DFT results

At the binary-encounter-Bethe (BEB) theory on Hartree-Fock orbitals with an ωB97M-V threshold level, gaseous NbCl5(NH3) (name: amminepentachloroniobium) (remark: not checked against measurements; Hartree-Fock's electronic state may differ from DFT's) shows a total electron-impact ionization cross section at 12 eV of 0.167 Å², a total electron-impact ionization cross section at 15 eV of 2.14 Å², a total electron-impact ionization cross section at 20 eV of 7.33 Å², a total electron-impact ionization cross section at 30 eV of 14.4 Å², a total electron-impact ionization cross section at 50 eV of 20.2 Å² and a total electron-impact ionization cross section at 70 eV of 21.4 Å².
At the transition-state theory on optB88-vdW//r2SCAN+rVV10 level, the reaction N-H* + Hf(NMe2)4 → N-Hf(NMe2)3* + HNMe2 (Hf(NMe2)4 = tetrakis(dimethylamido)hafnium) at a full inhibitor layer of CF3COOH (bound by CF3COOH + NH2* → C2O2F3* + NH3; 3.4 per nm²), less one molecule per cell, on a-Si$_3$N$_4$ with 4.3 NH$_2$/nm² and 4.3 NH/nm² (at a gas pressure of 10 Pa, in a 1.16 nm² simulation cell) (remark: not checked against measurements; its edge-sharing tetrahedra may be unusually reactive; one patch of a glass that a learned potential made; the slab has a lower form; with estimated vibrations) shows a Arrhenius activation energy of the reaction from the adsorbed state (250 °C) of 0.71 eV, a log10 of the rate constant of the reaction from the adsorbed state in s⁻¹ (250 °C) of 2.5, a log10 of the reverse rate constant in s⁻¹ (250 °C) of 12.2 and a log10 of the reaction probability per collision (250 °C) of -7.5.
According to r²SCAN, interstitial Cu in Si2ON2 (Cmc21) has a Bader charge of the Cu atom (defect charge +2) of 1.00 e, a Bader charge of the Cu atom (defect charge +1) of 0.67 e and a Bader charge of the Cu atom (defect charge -1) of -0.19 e.
According to CCSD(T)//ωB97X-D3(BJ), the gas-phase dissociative electron attachment e⁻ + YF3 → YF2⁻ + F (remark: not checked against measurements) has a thermochemical threshold energy at 0 K of 5.35 eV.
According to r²SCAN, W-site Bi in amorphous W$_2$N (site average) (remark: not checked against measurements; a learned potential made the glass; sites were chosen for an easy hop of the host's atom) has a binding energy to a neighbouring W vacancy (positive if they attract) of 1.10 eV.
At the r2SCAN+rVV10 level, thiophene adsorbed on Si(100)-(2×1), with one H on each dimer atom (coverage 0.85 per nm², intact) shows a deformation energy of the surface of 0.01 eV, a deformation energy of the adsorbate of 0.00 eV, an interaction energy of the deformed adsorbate and surface of -0.30 eV and a nonlocal dispersion term of the adsorption energy of -0.22 eV.
According to transition-state theory on rev-vdW-DF2//r2SCAN+rVV10, the reaction C3H9Si* + H2O → C3H10OSi + H* at a full inhibitor layer of (diethylamino)trimethylsilane (bound by SiMe3(NEt2) + H* → SiC3H9* + C4H11N; 2.5 per nm²) on amorphous HfO$_2$ film surface with an areal OH density of 6.7/nm² (at a gas pressure of 10 Pa, in a 1.19 nm² simulation cell) (remark: r2SCAN+rVV10 missed its lab check on layers' densities and losses; one patch of a glass that a learned potential made; with estimated vibrations) has a log10 of the rate constant of the reaction from the adsorbed state in s⁻¹ (250 °C) of -6.7.
At the LAK on r2SCAN geometries level, an O atom (bonded to 3 In and 1 Ga; to 2 In and 1 Ga without the defect; 2.68 Å from the defect) at an O vacancy holding two H (charge 0; as two H on metals; the missing O was bonded to 1 In, 1 Ga and 2 Zn; nearest metals Ga at 1.9 Å, Zn at 2.1 Å, Zn at 2.1 Å, In at 2.4 Å and Zn at 3.3 Å) in amorphous In-Ga-Zn-O (In:Ga:Zn = 2:1:3) (remark: such values missed their lab check; a learned potential made the glass; the sign means little, as η is near 1) shows a quadrupole coupling C_Q of ¹⁷O of 2.96 MHz.
According to DFT-LDA, polar o-ZrO$_2$ with 6.25% of the cations replaced by Lu and 1.56% of the O sites left vacant as compensation (fully relaxed, one Zr$_{30}$Lu$_2$O$_{63}$ SQS, uniform switching through the tetragonal P4_2/nmc structure) (remark: the same calculation in r2SCAN+rVV10 missed its lab check; real films switch at far lower fields) has an intrinsic coercive field from the path's steepest slope (forward) of 8.6 MV/cm and an intrinsic coercive field from the path's steepest slope (backward) of 8.2 MV/cm.
According to r2SCAN+rVV10, cluster of 5 Ag atoms on Ru(0001) (most stable three-dimensional or standing geometry) (remark: the program warned about an electronic state) has a shortest Ag-Ag distance within the cluster of 2.76 Å, a shortest distance to a surface Ru atom of 2.75 Å, a net Bader charge on the cluster of -0.02 e, a net Hirshfeld spin moment on the cluster of 0.0 μB and an adhesion energy against the free cluster frozen in this shape (positive if bound) of 8.98 eV.
According to r²SCAN, a zinc vacancy defect in monoclinic IGZO (P2/m, monoclinic) (Ga and Zn ordered in rows, charge -2, atom: Zn with 5 O at 1.96 to 2.12 Å, 3.1 Å from the defect) has a Bader charge of Zn (ground state) of 1.35 e and a change in the Bader charge of Zn (from the perfect crystal) of 0.02 e.
According to HSE06 on r2SCAN+rVV10 geometries, a free-standing (100) film of 6 cation layers cut from polar orthorhombic (Pca21) Hf0.5Zr0.5O2 (polar axis c, Hf and Zr in alternate planes, with 1 × (3 O replaced by 2 N) on each face per 26 Å² cell) (remark: not checked against measurements) has a surface energy (mean of both faces, relative to the crystal and free NH3 and H2O at 0 K) of 4.73 J/m², an energy relative to the bulk monoclinic (P21/c) phase and free NH3 and H2O at 0 K of 1320.6 meV per cation, an energy of the crystal that it was cut from relative to the bulk monoclinic (P21/c) phase of 66.5 meV per cation, an energy change from the bare film (per 3 O replaced by 2 N, taking up NH3 and giving off H2O, negative if favorable) of 5.219 eV, a vacuum level at the polarization's positive face minus that at its negative face of -0.27 eV and a change in ionisation energy from the bare film (from the bulk band edge, mean of both faces) of 0.16 eV.
At the RPBE ΔSCF on r2SCAN+rVV10 geometries level, a C atom (in C6H15O3Si; bonded to 2 H, O and C; C-O 1.43 Å, C-C 1.51 Å) of reacted Si(OEt)4 (split into C6H15O3Si (on W) and C2H5O (on W)) on bare W(110) (coverage 0.88 per nm²) (remark: not checked against measurements; other products may be lower; the hole is probably overscreened in this small cell) shows a core-level C 1s binding-energy shift (relative to C bonded to 2 H, O and C in gaseous Si(OEt)4, after adding the adsorbate-free surface's work function) of -0.71 eV.
At the harmonic transition-state theory on RPBE//rev-vdW-DF2 level, the reaction Sc(MeCp)3* → Sc(cyclo[C(CH2)CHCHCHCH])(MeCp)2* + H* on Al/Sc-terminated Al3Sc(111) shows a log10 of the forward rate constant in s⁻¹ (200 °C) of 1.4, a log10 of the forward rate constant in s⁻¹ (300 °C) of 3.5, a log10 of the forward rate constant in s⁻¹ (400 °C) of 5.0 and a log10 of the reaction probability per collision from the gas (300 °C) of -14.8.
According to r2SCAN+rVV10, a freestanding (111)-oriented cubic fluorite CeO$_2$ (Fm-3m) film 5 cation layers thick (H$_2$O coverage of 1 per 51 Å² on each side) (remark: not checked against measurements) has an effective coordination number in cation layer 1 (counted from the surface, mean of both faces) of 7.1, an effective coordination number in cation layer 2 (counted from the surface, mean of both faces) of 8.0 and an effective coordination number in cation layer 3 (counted from the surface, mean of both faces) of 8.0.
According to scalar-relativistic r2SCAN, a neutral Sc atom interacting with a neutral W atom in vacuum (zero of energy at infinitely separated atoms, lowest electronic state obtained) (remark: not checked against measurements; lacks spin-orbit coupling, which matters here) has an interaction energy (1 Å apart) of 132.7 eV, an interaction energy (1.1 Å apart) of 81.74 eV, an interaction energy (1.2 Å apart) of 50.19 eV, an interaction energy (1.3 Å apart) of 29.94 eV, an interaction energy (1.4 Å apart) of 17.14 eV and an interaction energy (1.5 Å apart) of 9.237 eV.